First-principles data

Formula, Symmetry, System, Functional, Smallest-magnitude principal value of the ¹⁷O hyperfine tensor [MHz], ¹⁷O principal hyperfine coupling constant (middle by magnitude) [MHz], ¹⁷O A-tensor eigenvalue of largest magnitude [MHz], Core-polarization contribution to the ¹⁷O isotropic hyperfine coupling constant [MHz]
rutile GeO2, P42/mnm, "vacancy on the Ge sublattice (VGe), charge -2, spin 1, about Ci symmetry, nucleus: O with 3 Ge at 1.88 to 1.93 Å, 2.48 Å from the atom with the most spin, mean of 2 alike", HSE06, -1.10, -1.42, -20.3, 5.08